DFT results

rev-vdW-DF2 run on hydroxylated (101) face of α-cristobalite SiO2 with 4.9 OH nm⁻² present as single silanols, band of the bend of OH bonded to Si (mixed with the Si-O stretch of OH bonded to Si; motion of the slab's own bonds; the higher in wavenumber of 2 such; 4 modes per cell) at the reacting site before the step O-SiMe3* + AlCl3 → O-AlCl2* + SiMe3Cl (earlier: SiMe3(NMe2) binds at O-H and loses NMe2 as HNMe2), 1.6 nm² cell (remark: such values missed their lab check in r2SCAN+rVV10) finished: harmonic wavenumber (intensity-weighted mean) = 977 cm-1